Computed values

At the r²SCAN level, Al<sub>10</sub>Cu<sub>2</sub>Pt<sub>3</sub>Ag (Amm2, no. 38) shows a DOS near E<sub>F</sub> (about ±0.4 eV) of 0.321 states/eV per atom.

According to TM, W incorporated on the Nb sublattice (site 2 of 2) in Nb<sub>2</sub>TaN<sub>3</sub> (Imm2, no. 44) (1 of 8 replaced) has a DOS near E<sub>F</sub> (about ±0.4 eV) of 0.110 states/eV per atom.

At the HISS level, a (001)-oriented surface of Zr<sub>2</sub>BN (Cmcm, no. 63) (t<sub>film</sub> = 12.7 Å) shows a WF of 3.18 eV.

At the HSE level, the (100) surface of Sn2HgBi2 (P4/mbm) (12.9 Å film) shows a calculated band gap E<sub>g</sub> of 0.00 eV.